crystal & symmetry & case & theory & result \\
\hline
N4P2SSi & Pnma & - & r2SCAN+rVV10 & mass density 3.46 g/cm^3; energy above the lowest-energy combination of other phases 191 meV/atom; cohesive energy per atom 4.76 eV/atom \\
CuAu5Se3 & P1 & - & r2SCAN+rVV10 & mass density 11.46 g/cm^3; energy above the lowest-energy combination of other phases 27 meV/atom; cohesive energy per atom 3.53 eV/atom; density of states at the Fermi level 0.30 per eV per atom \\
HgLu2O6Si & P-1 & - & r2SCAN+rVV10 & mass density 8.73 g/cm^3; energy above the lowest-energy combination of other phases 22 meV/atom; cohesive energy per atom 6.19 eV/atom \\
Sr5CoP4 & Cmc21 & - & DFT (r2SCAN) & mass density 3.53 g/cm^3; energy above the lowest-energy combination of other phases 74 meV/atom; cohesive energy per atom 3.81 eV/atom; density of states at the Fermi level 0.10 per eV per atom \\
TlPd2TiO5 & Cmmm & - & DFT (r2SCAN) & mass density 7.82 g/cm^3; energy above the lowest-energy combination of other phases 117 meV/atom; cohesive energy per atom 4.73 eV/atom; density of states at the Fermi level 0.15 per eV per atom \\
FeI5Tl3 & P21/m & - & r2SCAN+U+rVV10 & mass density 6.51 g/cm^3 \\
GaN4Sr3Y & P21/m & no spin & DFT (r2SCAN) & mass density 4.83 g/cm^3; cohesive energy per atom 4.45 eV/atom \\
CaCs2Te2 & Ibam & - & r2SCAN+rVV10 & mass density 3.80 g/cm^3; energy above the lowest-energy combination of other phases 46 meV/atom; cohesive energy per atom 3.24 eV/atom \\
As2GeS & R3m & - & rev-vdW-DF2 & mass density 4.81 g/cm^3; energy above the lowest-energy combination of other phases 27 meV/atom; density of states at the Fermi level 0.08 per eV per atom \\
Na4SSe4W & Pna21 & - & DFT (r2SCAN) & mass density 3.78 g/cm^3; energy above the lowest-energy combination of other phases 40 meV/atom; cohesive energy per atom 3.50 eV/atom \\
LaSc3Si3 & Pnma & - & DFT (r2SCAN) & mass density 4.02 g/cm^3; energy above the lowest-energy combination of other phases 37 meV/atom; cohesive energy per atom 5.08 eV/atom; density of states at the Fermi level 0.77 per eV per atom \\
BiSe5Sr2Y & C2/m & no spin & DFT (r2SCAN) & mass density 5.07 g/cm^3; cohesive energy per atom 4.28 eV/atom \\
InPr2Zn & Fm-3m & - & DFT (r2SCAN) & mass density 6.87 g/cm^3; energy above the lowest-energy combination of other phases 27 meV/atom; density of states at the Fermi level 0.93 per eV per atom \\
Sr3VSb3 & Cmme & - & DFT (r2SCAN) & mass density 4.60 g/cm^3; energy above the lowest-energy combination of other phases 98 meV/atom; cohesive energy per atom 3.46 eV/atom; density of states at the Fermi level 0.41 per eV per atom \\
AlCrPtSe4 & P2/m & - & r2SCAN+rVV10 & mass density 6.42 g/cm^3; energy above the lowest-energy combination of other phases 56 meV/atom; cohesive energy per atom 4.22 eV/atom; density of states at the Fermi level 0.17 per eV per atom \\
B2MnY & Pnma & - & DFT-PBEsol & mass density 6.09 g/cm^3; energy above the lowest-energy combination of other phases 58 meV/atom; density of states at the Fermi level 0.19 per eV per atom \\
HfO6W2 & Pbcn & - & DFT (r2SCAN) & mass density 10.39 g/cm^3; energy above the lowest-energy combination of other phases 46 meV/atom; cohesive energy per atom 6.99 eV/atom; density of states at the Fermi level 0.09 per eV per atom \\
BaMnSbSe4 & C2/m & - & DFT (r2SCAN) & mass density 4.67 g/cm^3; cohesive energy per atom 3.61 eV/atom \\
Ba2N5PW & Pm & - & DFT (r2SCAN) & mass density 5.44 g/cm^3; energy above the lowest-energy combination of other phases 30 meV/atom; cohesive energy per atom 5.36 eV/atom \\
CaSc2Se6Si & P-1 & - & r2SCAN+rVV10 & mass density 3.98 g/cm^3; cohesive energy per atom 4.77 eV/atom \\
GaOPZn & P21 & - & r2SCAN+rVV10 & mass density 4.74 g/cm^3; energy above the lowest-energy combination of other phases 64 meV/atom; cohesive energy per atom 3.83 eV/atom \\
BaYCuFeO5 & P4mm & - & DFT (r2SCAN) & mass density 6.14 g/cm^3; energy above the lowest-energy combination of other phases -7 meV/atom; cohesive energy per atom 5.65 eV/atom \\
Hg2ScSn & I4/mmm & - & r2SCAN+rVV10 & mass density 9.98 g/cm^3; energy above the lowest-energy combination of other phases 99 meV/atom; cohesive energy per atom 2.56 eV/atom; density of states at the Fermi level 0.39 per eV per atom \\
Nb2O5Ta & P1 & - & DFT (r2SCAN) & mass density 7.18 g/cm^3; energy above the lowest-energy combination of other phases 4 meV/atom; cohesive energy per atom 7.10 eV/atom \\